DFT results

Ag5SnPbO6 in P312 / GGA-PBE / density of electronic states g(E) within roughly 0.4 eV on either side of the Fermi level: 0.126 states/eV per atom